First-principles data

Ca3MgF8 [No. 71] by PBE0 → bulk modulus 73 GPa
CdIn2SiAs4 [No. 121] by HSE06 → bulk modulus 60 GPa
CaY8 [No. 139] by PBEsol → bulk modulus 38 GPa
Lu2AuCu [No. 26] by PBEsol → bulk modulus 92 GPa
Ba3Hf3AsP5 [No. 8] by r2SCAN → bulk modulus 75 GPa
Pt8Zn3 [No. 12] by PET-OMAD-S (machine-learned potential) → bulk modulus 217 GPa
Ti3Mn4Cr [No. 229] by MACE-MPA-0 (machine-learned potential) → bulk modulus 189 GPa
ScCu5 [P6/mmm] by HSE06 → bulk modulus 110 GPa
Ca4AlSn3 [No. 140] by PET-OMat-S (machine-learned potential) → bulk modulus 38 GPa
W2Mo4AlGa [No. 47] by PBEsol → bulk modulus 254 GPa
RuCo2Cu [No. 160] by SevenNet-l3i5 (machine-learned potential) → bulk modulus 194 GPa
Ca2Sc2AlSe6 [No. 12] by r2SCAN → bulk modulus 51 GPa